In3GaAl2P6 (Pmm2) was studied in PET-OMAD-S (machine-learned potential), where its bulk modulus equals 73 GPa.